| crystal | theory | remark | Cahill-Pohl minimum thermal conductivity at 300 K [W/(m K)] | Cahill-Pohl minimum thermal conductivity at high temperature [W/(m K)] | longitudinal speed of sound [km/s] | transverse speed of sound [km/s] |
|---|---|---|---|---|---|---|
| amorphous aluminum silicon phosphorus oxide (Si/(Al+Si+P) = 0.36, P/(Al+Si+P) = 0.16) | r2SCAN+rVV10 | a learned potential made the glass | 1.1 | 1.3 | 6.11 | 3.55 |
| amorphous tantalum zirconium silicon oxide (Zr/(Ta+Zr+Si) = 0.32, Si/(Ta+Zr+Si) = 0.08) | r2SCAN+rVV10 | a learned potential made the glass | 0.83 | 0.91 | 4.44 | 2.42 |
| amorphous silicon yttrium aluminum boron oxide (Y/(Si+Y+Al+B) = 0.26, Al/(Si+Y+Al+B) = 0.24, B/(Si+Y+Al+B) = 0.07) | r2SCAN+rVV10 | a learned potential made the glass | 1.1 | 1.3 | 5.88 | 3.25 |
| amorphous AlHfON (20.8 at.% Al, 17.7 at.% Hf, 51 at.% O and 10.4 at.% N) | r2SCAN+rVV10 | a learned potential made the glass | 1.1 | 1.3 | 5.60 | 3.09 |
| amorphous IGTO (In:Sn:Ga = 53:34:13) | r2SCAN+rVV10 | a learned potential made the glass | 0.90 | 1.0 | 5.01 | 2.49 |
| amorphous hafnium tantalum aluminum zirconium oxide (Ta/(Hf+Ta+Al+Zr) = 0.31, Al/(Hf+Ta+Al+Zr) = 0.25, Zr/(Hf+Ta+Al+Zr) = 0.07) | r2SCAN+rVV10 | a learned potential made the glass | 0.91 | 1.0 | 4.81 | 2.55 |
| amorphous Ti71Nb29 oxide | r2SCAN+rVV10 | a learned potential made the glass | 1.1 | 1.2 | 5.67 | 3.07 |
| amorphous HfON (37 at.% Hf, 40.9 at.% O and 22 at.% N) | r2SCAN+rVV10 | a learned potential made the glass | 0.91 | 1.0 | 4.78 | 2.51 |
| amorphous Na16.7O58.3Si25 | r2SCAN+rVV10 | a learned potential made the glass | 0.96 | 1.1 | 5.14 | 3.04 |
| amorphous Al54Na25P11Si10 oxide | r2SCAN+rVV10 | a learned potential made the glass | 1.1 | 1.3 | 6.02 | 3.44 |
| amorphous Te-In (11 at.% In, balance Te) | r2SCAN+rVV10 | a learned potential made the glass; its conductivities tend to be high | 0.22 | 0.22 | 2.14 | 1.15 |
| amorphous Zn43Sn40Hf17 oxide | r2SCAN+rVV10 | a learned potential made the glass | 0.94 | 1.1 | 4.99 | 2.53 |
| amorphous Hf44Al29Si17Zr10 oxynitride with 19% N | r2SCAN+rVV10 | a learned potential made the glass | 1.0 | 1.2 | 5.39 | 2.88 |
| amorphous indium gallium magnesium oxide (Ga/(In+Ga+Mg) = 0.16, Mg/(In+Ga+Mg) = 0.13) | r2SCAN+rVV10 | a learned potential made the glass | 0.93 | 1.0 | 5.07 | 2.56 |
| amorphous silicon phosphorus aluminum oxide (P/(Si+P+Al) = 0.21, Al/(Si+P+Al) = 0.1) | r2SCAN+rVV10 | a learned potential made the glass | 1.0 | 1.2 | 5.67 | 3.41 |
| amorphous tantalum lanthanum oxide (Ta0.77La0.23O2.27) | r2SCAN+rVV10 | a learned potential made the glass | 0.72 | 0.77 | 3.96 | 2.10 |
| amorphous barium titanium tellurium oxide (Ba/(Ba+Ti+Te) = 0.34, Ti/(Ba+Ti+Te) = 0.07) | r2SCAN+rVV10 | a learned potential made the glass | 0.48 | 0.49 | 2.99 | 1.57 |
| amorphous La89Al11 oxide | r2SCAN+rVV10 | a learned potential made the glass | 0.72 | 0.78 | 4.56 | 2.27 |
| amorphous Si7N3 (mass density 2.607 g cm⁻³) | r2SCAN+rVV10 | a learned potential made the glass | 1.3 | 1.7 | 8.51 | 4.94 |
| amorphous Ga34In33Zn33 oxide | r2SCAN+rVV10 | a learned potential made the glass | 0.94 | 1.1 | 5.06 | 2.60 |
| amorphous SiC0.163 (mass density 2.431 g cm⁻³) | r2SCAN+rVV10 | a learned potential made the glass | 1.1 | 1.4 | 7.98 | 4.72 |
| amorphous silicon boron aluminum oxide (B/(Si+B+Al) = 0.23, Al/(Si+B+Al) = 0.22) | r2SCAN+rVV10 | a learned potential made the glass; the cells have voids | 1.0 | 1.1 | 5.60 | 3.26 |
| amorphous IZO (In:Zn = 57:43) | r2SCAN+rVV10 | a learned potential made the glass | 0.88 | 0.98 | 4.91 | 2.40 |
| amorphous Al2HfO5 | r2SCAN+rVV10 | a learned potential made the glass | 1.2 | 1.4 | 5.96 | 3.20 |